Simulation summary

a-InGaZnO₄ (low density, 4.75 g/cc), O atom (bonded to 1 In, 1 Ga and 1 Zn; 2.87 Å from the defect) at an O vacancy holding one H (charge -1; as H on metal; the missing O was bonded to 2 In and 1 Ga; nearest metals Ga at 1.7 Å, In at 1.9 Å, Ga at 3.3 Å, Zn at 3.6 Å and In at 3.7 Å) by HSE06 on r2SCAN geometries (remark: such values missed their lab check; a learned potential made the glass; it may ionize in a larger cell; metals trap two of the electrons, and in HSE06 such forms are almost never as stable as charge +1) => electric quadrupole coupling constant C_Q of the O-17 nucleus 5.14 MHz
non-crystalline In–Ga–Zn oxide with [In]:[Ga]:[Zn] = 2:1:1, O atom (bonded to 1 In, 1 Ga and 1 Zn; 2.82 Å from the defect) at interstitial H (charge +1; as a hydroxyl; nearest metals Zn at 2.2 Å, Ga at 2.4 Å, Zn at 2.4 Å, In at 2.6 Å and In at 2.8 Å) by DFT-r2SCAN (remark: such values missed their lab check; a learned potential made the glass) => electric quadrupole coupling constant C_Q of the O-17 nucleus 4.61 MHz, asymmetry parameter η of the electric field gradient tensor 0.27